Formula  Symmetry  Case  Method  Remark  Result
orthorhombic Hf0.5Zr0.5O2(100) on amorphous SiO2  -  Hf atom (bonded to 6 O at 2.06 to 2.30 Å; 2.1 Å from the defect's centre; 4.0 Å into the orthorhombic Hf0.5Zr0.5O2 from the interface) at an O vacancy (charge -2; 4.5 Å into the orthorhombic Hf0.5Zr0.5O2 from the interface) in a stack  r2SCAN ΔSCF on HSE06 geometries  atoms' shifts narrowly missed their lab check; one small model of the interface; the alloy is an ordered stand-in; the frozen core made Hf's shifts 21% too large in test molecules  ΔE_B(Hf 4f) relative to the mean defect-free o-Hf0.5Zr0.5O2 line -1.09 eV
monoclinic HfO2  P21/c  Al on Hf's site next to S on O's site, charge +3, on the O site with 3 Hf at 2.04 to 2.14 Å, atom: Hf with 6 O at 2.02 to 2.23 Å and 1 S at 2.68 Å, 2.3 Å from the defect  HSE06 ΔSCF on r2SCAN geometries  such values missed their lab check, which had only other elements; the frozen core may make Hf's shifts 10 to 20% too large  Hf 4f core-level shift (CLS) referenced to the ideal bulk crystal 0.72 eV
amorphous HfO2 on amorphous SiO2  -  Hf atom (bonded to 6 O at 1.95 to 2.42 Å; bonded to the added O; 1.0 Å into the amorphous HfO2 from the interface) at interstitial O (charge +1; spin moment 1 μB; 0.6 Å into the amorphous HfO2 from the interface) in a stack  HSE06 ΔSCF  atoms' shifts narrowly missed their lab check; one small model of the interface; the mean of any spin-split line; a lower structure may be missing; the frozen core made Hf's shifts 21% too large in test molecules  E_B − ⟨E_B⟩ for Hf 4f (average taken inside the amorphous HfO2 without the defect) 0.72 eV
HfO2/SiO2 on Si(110)  -  Hf atom (bonded to 6 O at 1.95 to 2.33 Å; 3.3 Å from the defect's centre; 3.3 Å into the amorphous HfO2 from the SiO2/HfO2 interface nearest the channel's lower face) at an O vacancy (charge 0; 4.8 Å into the amorphous HfO2 from the SiO2/HfO2 interface nearest the channel's upper face) in a stack  r2SCAN ΔSCF on HSE06 geometries  atoms' shifts narrowly missed their lab check; one small model of the interface; a final state kept from drawing electrons into an empty level; the frozen core made Hf's shifts 21% too large in test molecules  E_B − ⟨E_B⟩ for Hf 4f (average taken inside the amorphous HfO2 without the defect) -0.04 eV